First-principles data

r2SCAN+U run on Ba2CrF6 (space group P2_1/c) finished: calculated E_gap = 2.3 eV
r²SCAN run on CaCO3 (space group P6322) finished: calculated E_gap = 5.0 eV
r²SCAN run on K2Mn2O3 (space group P2_1/c) finished: calculated E_gap = 1.4 eV
HSEsol run on CuGaI4 (space group I-4) finished: calculated E_gap = 3.0 eV
r²SCAN run on CeNb5O14 (space group P2_1/m) finished: calculated E_gap = 0.1 eV
HSE06 run on CsTlHgF6 (space group P312) finished: calculated E_gap = 4.3 eV
HSE06 run on RhO(OH) (space group Pmn2_1) finished: calculated E_gap = 2.8 eV
HSE06 run on RaAg2SnTe4 (space group I222) finished: calculated E_gap = 0.2 eV
PBE run on RbGd2AsS2 (space group P-3m1) finished: calculated E_gap = 0.9 eV
r²SCAN run on CsAgH2 (space group P4/mmm) finished: calculated E_gap = 2.0 eV
HSE06 run on RbCuO2 (space group Pmmm) finished: calculated E_gap = 2.5 eV
r²SCAN run on Cs4K12Ba (space group P-6m2) finished: calculated E_gap = 0.0 eV
HSE06 run on LiSrSb (space group Pnma) finished: calculated E_gap = 1.2 eV
r²SCAN run on HgMn7O12 (space group Im-3) finished: calculated E_gap = 0.0 eV
PBE run on SrAgSi (space group P-6m2) finished: calculated E_gap = 0.0 eV
r2SCAN+rVV10 run on Eu2MgH2O2 (space group I4/mmm) finished: calculated E_gap = 0.2 eV